First-principles data

1. hexagonal lithium peroxide [#194], Li 1s core electrons, reference: lithium, in space group 229: DFT-r2SCAN electron binding energy with the valence band edge Ev taken as zero 54.05 eV, core-level binding energy shift -0.65 eV, initial-state term of the binding energy shift ΔEB -3.26 eV, screening correction to the initial-state core-level shift 2.61 eV
2. GaAl3Sb4 [P-43m], Ga 2p3/2 core level: DFT-HSE06 electron binding energy with the valence band edge Ev taken as zero 1113.74 eV